Computed values

[r²SCAN] rhombohedral Au2NiSc4Zn (R-3m), recoil-free γ-ray resonance absorption by gold-197: quadrupole splitting (Au) = 0.17 mm/s, field gradient Vzz (Au) = 1.56 ×10²¹ V/m², field gradient's asymmetry (Au) = 0.00
[r2SCAN+SOC] VCr2Ni9 (P4/mmm): magnetic anisotropy constant = -0.11 MJ/m³, magnetic anisotropy energy = -0.044 meV per magnetic atom